Simulation summary

Within DFT (r2SCAN), CaPdP (Pmc2_1, #26) is found to have a formation energy of -1.14 eV per atom.
In2Ga4PAs5 (P3m1) was studied in BEEF-vdW (remark: doubtful: it includes the strain energy of another functional's geometry), where its formation energy equals -0.26 eV per atom.
Cd4ZnTe5 (Cm) was studied in PET-MAD-S 1.6 (machine-learned potential), where its formation energy equals -0.58 eV per atom.
Within DFT (r2SCAN), ZrTiN (C2/m, #12) is found to have a formation energy of -1.37 eV per atom.
Within hybrid DFT (HSE06), Fe2AgAl3 (P4/mmm, #123) (remark: doubtful: it includes the strain energy of another functional's geometry) is found to have a formation energy of 0.09 eV per atom.
Within DFT-PBEsol, Nb4WGe3 (I4/mcm) is found to have a formation energy of -0.47 eV per atom.
RhAl4Ge (I4_1/amd, #141) was studied in DFT (LDA) (remark: doubtful: it includes the strain energy of another functional's geometry), where its formation energy equals -0.44 eV per atom.
Within DFT-PBEsol, Mg4MnPd5 (P4/mmm, #123) (remark: not the ground state) is found to have a formation energy of -0.58 eV per atom.
Within DFT (LDA), LaYSi2O7 (C2) (remark: doubtful: it includes the strain energy of another functional's geometry) is found to have a formation energy of -3.50 eV per atom.
Al2AsSb (R-3m, #166) was studied in optB88-vdW (remark: doubtful: it includes the strain energy of another functional's geometry), where its formation energy equals -0.11 eV per atom.
BaCo2Si2 (I4/mmm, #139) was studied in DFT (r2SCAN), where its formation energy equals -0.42 eV per atom.
PbCdSn2Te4 (Pmmm) was studied in DFT (r2SCAN), where its formation energy equals -0.36 eV per atom.
Within hybrid DFT (HSE06), WPd2Ag (P4/mmm, #123) (remark: doubtful: it includes the strain energy of another functional's geometry) is found to have a formation energy of -0.05 eV per atom.
A two-dimensional structure of Mo2VSe5Te (Cm, #8) (1-layer-thick film) was studied in BEEF-vdW (remark: doubtful: it includes the strain energy of another functional's geometry), where its formation energy equals -0.51 eV per atom.
Within DFT (r2SCAN), Ba3Ta2O7 (I4/mmm, #139) is found to have a formation energy of -3.09 eV per atom.
BaSrCa2Cu2N2 (Amm2, #38) was studied in DFT-PBEsol, where its formation energy equals -0.43 eV per atom.